Calculated properties

Crystal	Space group	System	Functional	Calculated band gap [eV]
Br3IO2Y4	Cm	-	HSE06+D3(BJ)	0.44
LaNiRhSn2	P4/nmm	(100) surface, 8.8 Å film	GGA-PBEsol	0.00
BrH3O	R3m	2D slab, 1 layer	HSEsol	6.47
CuIn4Ni	-	slab cut parallel to the (101) plane, about 7 Å thick ({111} on the underlying cubic axes), with Al for the outermost In	HISS	0.00